{"compound": "monoclinic ZrO2", "space_group": "P21/c", "system": "iridium-for-zirconium substitution (IrZr), charge +3, spin 2, about C1 symmetry, nucleus: Zr with 7 O at 2.04 to 2.26 Å, 3.23 Å from the atom with the most spin", "method": "DD-PBE0 on HSE06 geometries", "remark": "not checked against measurements", "⁹¹Zr quadrupole coupling constant CQ [MHz]": 23.8}